Calculations on the F6MnNi (11-20) surface (No. 148) (slab thickness = 9.9 Å) with HISS yield a magnetic moment of 0.62 μB per atom.

Calculations on CaIr2O6 (No. 162) with r2SCAN+D3(BJ)-ATM yield a magnetic moment of 0.44 μB per atom.